Task: estimate the r2SCAN ΔSCF on HSE06 geometries result for an added N atom (bonded to 1 O at 1.54 Å, 1 Al at 1.87 Å, 1 Ga at 2.05 Å and 1 In at 2.26 Å; at the interface) at an O vacancy with added NH (charge +2; 1.4 Å into the amorphous InGaZnO4 from the interface) in a stack of a-Al₂O₃ on a-InGaZnO₄ (remark: atoms' shifts narrowly missed their lab check; one small model of the interface; includes a wider rearrangement of the stack; the passivant doesn't stay bonded at the defect).
Answer: N 1s peak position (binding energy, amorphous InGaZnO₄ VBM at zero, calibrated to one experimental peak) 397.25 eV

Task: estimate the HSE06 ΔSCF on r2SCAN+rVV10 geometries result for an N atom (in C6H16NSi; bonded to 2 C and Si, and to Si of the surface) of reacted SiH3(NiPr2) (split into C6H16NSi (on Si) and H (on Si)) on clean (100) surface of silicon with p(2×2) ordering of buckled dimers (surface coverage 0.85 nm⁻²) (remark: its lab check passed, but had no case like this; other products may be lower).
Answer: N 1s binding energy (referenced to the vacuum level of the adsorbate-free surface, calibrated to one measured line) 405.11 eV

Q: What does r2SCAN ΔSCF on r2SCAN+rVV10 geometries give for an N atom (bonded to N and O) of intact adsorbed N2O on HfO₂(1̄11) (monoclinic, clean surface) (surface coverage 0.76 nm⁻²) (remark: its lab check passed, but had no case like this; less sure, as electrons probably drifted into a level that the hole pulls down)?
A: The N 1s binding energy (referenced to the vacuum level of the adsorbate-free surface, calibrated to one measured line) is 411.08 eV.

Task: estimate the PBEsol ΔSCF on r2SCAN+rVV10 geometries result for an N atom (bonded to 2 C and Mo) of intact adsorbed Mo(NMe2)4 on amorphous Al₂O₃ surface with OH at an areal density of 7.2 nm⁻² (surface coverage 0.90 nm⁻²) (remark: its lab check passed, but had no case like this; one small patch, and a learned potential made the glass; the surface is metastable, as it has a lower form; at best metastable, as a reacted form is lower).
Answer: N 1s binding energy (referenced to the vacuum level of the adsorbate-free surface, calibrated to one measured line) 404.14 eV

Q: What does PBEsol ΔSCF on r2SCAN+rVV10 geometries give for an N atom (in C2H6N; bonded to 2 C, and to Al of the surface) of the adsorbed product of the step SiMe3(NMe2) → SiMe3* + NMe2* on bare AlN(101̄0) surface (surface coverage 1.08 nm⁻²) (remark: its lab check passed, but had no case like this; the product may have lower forms)?
A: The N 1s binding energy (referenced to the vacuum level of the adsorbate-free surface, calibrated to one measured line) is 402.37 eV and the N 1s relative binding energy (substrate line set to zero) is 1.02 eV.

Q: What does r2SCAN ΔSCF on r2SCAN+rVV10 geometries give for a surface N atom (bonded to H and Si, and to Si of the adsorbate; accepting an H bond from N, donating an H bond to N; level with the adsorbate-free surface's top heavy atom) beside the adsorbed product of the step N-H* + Si(nPr)(OMe)3 → N-Si(nPr)(OMe)2* + MeOH on Si₃N₄(0001) (β phase, NH₂: 6.0 nm⁻², NH: 6.0 nm⁻²) (surface coverage 0.67 nm⁻²) (remark: its lab check passed, but had no case like this; the product may have lower forms)?
A: The N 1s binding energy (referenced to the vacuum level of the adsorbate-free surface, calibrated to one measured line) is 401.39 eV, the N 1s relative binding energy (substrate line set to zero) is 0.97 eV, the initial-state contribution to the substrate-referenced nitrogen 1s binding-energy shift is 0.52 eV and the final-state component of the N 1s CLS (referenced to the substrate line) is 0.45 eV.

Task: estimate the RPBE ΔSCF on r2SCAN+rVV10 geometries result for an N atom (bonded to 2 H and C, and to Cu of the surface) of intact adsorbed BuNH2 on clean (111) surface of copper (surface coverage 1.14 nm⁻²) (remark: its lab check passed, but had no case like this).
Answer: N 1s binding energy (referenced to the Fermi level, calibrated to one measured line) 399.78 eV

Q: What does r2SCAN ΔSCF on r2SCAN+rVV10 geometries give for an N atom (in C7H13HfN2; bonded to 2 C and Hf; accepting an H bond from O) of the adsorbed product of the step O-Hf(C5H5)(NMe2)2* + NH3 → O-Hf(C5H5)(NH2)(NMe2)* + HNMe2 (earlier: HfCp(NMe2)3 binds at O-H and loses NMe2 as HNMe2) on (101) surface of α-cristobalite SiO₂ with a single-silanol density of 4.9 nm⁻² (surface coverage 0.61 nm⁻²) (remark: its lab check passed, but had no case like this; the product may have lower forms)?
A: The N 1s binding energy (referenced to the vacuum level of the adsorbate-free surface, calibrated to one measured line) is 403.54 eV.

Task: estimate the r2SCAN ΔSCF on r2SCAN+rVV10 geometries result for an N atom (bonded to 2 C and Sn; accepting an H bond from O) of intact adsorbed Sn(NMe2)4 on amorphous InGaZnO₄ surface with OH at an areal density of 6.9 nm⁻² (surface coverage 0.86 nm⁻²) (remark: its lab check passed, but had no case like this; one small patch, and a learned potential made the glass; the surface is metastable, as it has a lower form; at best metastable, as a reacted form is lower).
Answer: N 1s binding energy (referenced to the vacuum level of the adsorbate-free surface, calibrated to one measured line) 403.50 eV

Task: estimate the RPBE ΔSCF on r2SCAN+rVV10 geometries result for an N atom (bonded to 3 Ru of the surface) of adsorbed atomic N on (2×2)-O_hcp/Ru(0001) at θ_O = 0.25 (surface coverage 0.99 nm⁻²).
Answer: N 1s binding energy (referenced to the Fermi level, calibrated to one measured line) 396.97 eV

Q: What does HSE06 ΔSCF on r2SCAN+rVV10 geometries give for an N atom (bonded to H and 2 C) of gaseous imidazole (isolated-molecule calculation)?
A: The N 1s BE (vs. E_vac, one-point calibration to experiment) is 406.76 eV and the N 1s CLS relative to N coordinated to 3 H in an isolated NH₃ molecule is 1.24 eV.

Task: estimate the LAK ΔSCF on r2SCAN geometries result for an N atom (bonded to 5 Ta at 2.14 to 2.30 Å; in the electrode's outer plane) in a stack of TaN(001)/a-SiO₂/TaN(001) MIM structure with 4.0 added oxygen atoms per nm² (remark: atoms' shifts narrowly missed their lab check; one small model of the interface).
Answer: N 1s binding energy relative to the Fermi level, calibrated to one measured line 397.37 eV and N 1s core-level shift (CLS) with respect to the mean line inside the electrode -0.62 eV

Task: estimate the r2SCAN ΔSCF on r2SCAN+rVV10 geometries result for a surface N atom (bonded to 5 Ta; level with the surface's top heavy atom; one of 4 alike) of distorted form of the adsorbate-free c-TaN(100) surface (remark: its lab check passed, but had no case like this; the thin slab distorts; the surface is metastable, as it has a lower form; the slab is probably too thin, so it may be 0.4 eV off).
Answer: N 1s binding energy (referenced to the Fermi level, calibrated to one measured line) 397.65 eV, N 1s relative binding energy (substrate line set to zero) -0.78 eV, initial-state contribution to the substrate-referenced nitrogen 1s binding-energy shift -0.60 eV and final-state component of the N 1s CLS (referenced to the substrate line) -0.18 eV

Task: estimate the RPBE ΔSCF on r2SCAN+rVV10 geometries result for an N atom (bonded to 2 C and Si; one of 2 alike) of gaseous bis(dimethylamino)dimethylsilane (SiMe2(NMe2)2) (isolated-molecule calculation).
Answer: N 1s BE (vs. E_vac, one-point calibration to experiment) 403.60 eV and N 1s CLS relative to N coordinated to 3 H in an isolated NH₃ molecule -1.92 eV

Q: What does PBEsol ΔSCF on r2SCAN+rVV10 geometries give for an N atom (in C6H18HfN3; bonded to 2 C and Hf, and to Mo of the surface; one of 2 alike) of the adsorbed product of the step Hf(NMe2)4 → Hf(NMe2)3* + NMe2* on clean (110) surface of molybdenum (surface coverage 0.89 nm⁻²) (remark: its lab check passed, but had no case like this; the product may have lower forms)?
A: The N 1s binding energy (referenced to the Fermi level, calibrated to one measured line) is 398.83 eV.

Q: What does r2SCAN ΔSCF on r2SCAN+rVV10 geometries give for an N atom (bonded to H and 2 C) of gaseous dimethylamine (HNMe2) (isolated-molecule calculation)?
A: The N 1s BE (vs. E_vac, one-point calibration to experiment) is 404.86 eV, the N 1s CLS relative to N coordinated to 3 H in an isolated NH₃ molecule is -0.66 eV, the N 1s XPS shift due to initial-state effects, relative to N with 3 bonded H neighbors in NH₃ vapor is 0.20 eV and the screening contribution to the N 1s binding energy shift with respect to N bound to 3 H atoms in gaseous NH₃ is -0.86 eV.

Task: estimate the PBEsol ΔSCF on r2SCAN+rVV10 geometries result for an N atom (bonded to H, C and Si, and to Si of the surface) of intact adsorbed SiH2(NHtBu)2 on adsorbate-free CoSi₂(111) cut to expose an intact Si-Co-Si sandwich layer (surface coverage 0.91 nm⁻²) (remark: its lab check passed, but had no case like this; at best metastable, as a reacted form is lower).
Answer: N 1s binding energy (referenced to the Fermi level, calibrated to one measured line) 399.23 eV

Task: estimate the RPBE ΔSCF on r2SCAN+rVV10 geometries result for an N atom (bonded to N, and to Ti of the surface) of intact adsorbed N2O on bare TiN(100) (coverage 0.86 per nm²) (remark: its lab check passed, but had no case like this; at best metastable, as a reacted form is lower).
Answer: N 1s binding energy (referenced to the Fermi level, calibrated to one measured line) 397.61 eV and N 1s relative binding energy (substrate line set to zero) 0.40 eV

Task: estimate the PBEsol ΔSCF on r2SCAN+rVV10 geometries result for an N atom (bonded to 3 C) of gaseous bis(1-dimethylamino-2-methyl-2-propoxo)germanium (Ge(dmamp)2) (isolated-molecule calculation).
Answer: N 1s BE (vs. E_vac, one-point calibration to experiment) 404.76 eV and N 1s CLS relative to N coordinated to 3 H in an isolated NH₃ molecule -0.76 eV

Q: What does r2SCAN ΔSCF give for an N atom (bonded to 1 Al at 1.83 Å and 4 Ta at 2.13 to 2.16 Å; bonded to the added Al; 1.5 Å into the electrode from the electrode's outer plane) at Al on Ta's site (0.3 Å outside the electrode's outer plane) in a stack of TaN(001)/a-Al₂O₃/TaN(001) MIM structure with 4.8 added oxygen atoms per nm² (remark: atoms' shifts narrowly missed their lab check; one small model of the interface; the stack has a lower, rebuilt form)?
A: The N 1s binding energy relative to the Fermi level, calibrated to one measured line is 397.14 eV and the N 1s core-level shift relative to the mean binding energy inside the defect-free electrode is -1.01 eV.

Task: estimate the r2SCAN ΔSCF result for the mean line of the regular N atoms inside the electrode in a stack of MIM structure with a monoclinic HfO₂(010) dielectric, TiN(001) electrodes and 3.7 × 10¹⁴ cm⁻² of excess O (remark: one small model of the interface).
Answer: N 1s binding energy relative to the Fermi level, calibrated to one measured line 397.16 eV

Task: estimate the HSE06 ΔSCF on r2SCAN+rVV10 geometries result for an N atom (in C12H33HfN4; bonded to H, 2 C and Hf; donating an H bond to O) of reacted Hf(NEtMe)4 (turned into C12H33HfN4 (with H from the slab, on O and Zr)) on hydroxylated (1̄11) surface of monoclinic ZrO₂ with 4.5 bridging OH groups per nm² (surface coverage 0.75 nm⁻²) (remark: its lab check passed, but had no case like this; other products may be lower).
Answer: N 1s binding energy (referenced to the vacuum level of the adsorbate-free surface, calibrated to one measured line) 403.93 eV

Q: What does r2SCAN ΔSCF on r2SCAN+rVV10 geometries give for an N atom (bonded to N, and to 2 Rh of the surface) of intact adsorbed N2O on clean (111) surface of rhodium (surface coverage 1.01 nm⁻²) (remark: at best metastable, as a reacted form is lower)?
A: The N 1s binding energy (referenced to the Fermi level, calibrated to one measured line) is 397.40 eV.

Task: estimate the RPBE ΔSCF on r2SCAN+rVV10 geometries result for a surface N atom (bonded to 5 W; level with the surface's top heavy atom; one of 8 alike) of bare tetragonal W2N(001), of the β-Mo2N type (remark: its lab check passed, but had no case like this; the surface is metastable, as it has a lower form).
Answer: N 1s binding energy (referenced to the Fermi level, calibrated to one measured line) 398.36 eV and N 1s relative binding energy (substrate line set to zero) -0.23 eV

Task: estimate the r2SCAN ΔSCF on r2SCAN+rVV10 geometries result for a surface N atom (bonded to 3 Ga, and to Mo of the adsorbate; 0.1 Å above the adsorbate-free surface's top heavy atom; one of 2 alike) beside the adsorbed product of the step MoO2Cl2 → MoO2Cl* + Cl* on bare GaN(101̄0) surface (surface coverage 1.01 nm⁻²) (remark: its lab check passed, but had no case like this; the product may have lower forms).
Answer: N 1s binding energy (referenced to the vacuum level of the adsorbate-free surface, calibrated to one measured line) 402.02 eV, N 1s relative binding energy (substrate line set to zero) 0.23 eV, initial-state contribution to the substrate-referenced nitrogen 1s binding-energy shift 0.37 eV and final-state component of the N 1s CLS (referenced to the substrate line) -0.14 eV

Task: estimate the r2SCAN ΔSCF on r2SCAN+rVV10 geometries result for an N atom (bonded to O and Co, and to Si and Ni of the surface) of intact adsorbed Co(CO)3(NO) on pristine NiSi(010) in the Pnma setting with b as the smallest lattice parameter (surface coverage 0.89 nm⁻²) (remark: its lab check passed, but had no case like this; the thin slab distorts; the surface is metastable, as it has a lower form; partly dissociated, with a bond stretched by over 18%; a bond of the surface opens).
Answer: N 1s binding energy (referenced to the Fermi level, calibrated to one measured line) 398.58 eV

Task: estimate the PBEsol ΔSCF on r2SCAN+rVV10 geometries result for an N atom (bonded to 2 C and Si; one of 2 alike) of gaseous bis(dimethylamino)silane (SiH2(NMe2)2) (isolated molecule).
Answer: N 1s BE (vs. E_vac, one-point calibration to experiment) 404.15 eV and N 1s CLS relative to N coordinated to 3 H in an isolated NH₃ molecule -1.37 eV

Task: estimate the RPBE ΔSCF on r2SCAN+rVV10 geometries result for an N atom (bonded to 2 C and Si) of gaseous (dimethylamino)silane (SiH3(NMe2)) (isolated-molecule calculation).
Answer: N 1s BE (vs. E_vac, one-point calibration to experiment) 404.31 eV and N 1s CLS relative to N coordinated to 3 H in an isolated NH₃ molecule -1.21 eV

Q: What does r2SCAN ΔSCF on r2SCAN+rVV10 geometries give for an N atom (in C2H6N; bonded to 2 C, and to 2 W of the surface) of the adsorbed product of the step SiMe3* → SiMe2* + Me* (earlier: SiMe3(NMe2) dissociates at its bond to NMe2) on clean (110) surface of tungsten (surface coverage 0.88 nm⁻²) (remark: its lab check passed, but had no case like this; the product may have lower forms)?
A: The N 1s binding energy (referenced to the Fermi level, calibrated to one measured line) is 398.60 eV.

Q: What does r2SCAN ΔSCF on r2SCAN+rVV10 geometries give for an N atom (in C6H18HfN3; bonded to 2 C and Hf, and to Zn of the surface; one of 2 alike) of the adsorbed product of the step O-H* + Hf(NMe2)4 → O-Hf(NMe2)3* + HNMe2 on hydroxylated (0001) surface of wurtzite ZnO with 5.6 bridging OH groups per nm² (surface coverage 0.92 nm⁻²) (remark: its lab check passed, but had no case like this; the slab has an unscreened polarization field; the slab's own field lowers the top's lines by roughly 0.2 eV against the substrate's; the product may have lower forms)?
A: The N 1s binding energy (referenced to the vacuum level of the adsorbate-free surface, calibrated to one measured line) is 400.91 eV.

Task: estimate the PBEsol ΔSCF on r2SCAN+rVV10 geometries result for an N atom (bonded to 2 C and Nb; one of 3 alike) of gaseous (tert-butylimido)tris(diethylamido)niobium (Nb(NtBu)(NEt2)3) (isolated-molecule calculation) (remark: its lab check passed, but lacked some of these elements).
Answer: N 1s BE (vs. E_vac, one-point calibration to experiment) 402.78 eV and N 1s CLS relative to N coordinated to 3 H in an isolated NH₃ molecule -2.74 eV

Q: What does r2SCAN ΔSCF on r2SCAN+rVV10 geometries give for an N atom (in C6H18HfN3; bonded to 2 C and Hf, and to Al of the surface) of the adsorbed product of the step Hf(NMe2)4 → Hf(NMe2)3* + NMe2* on clean (111) surface of aluminum (surface coverage 0.91 nm⁻²) (remark: its lab check passed, but had no case like this; the product may have lower forms)?
A: The N 1s binding energy (referenced to the Fermi level, calibrated to one measured line) is 399.04 eV.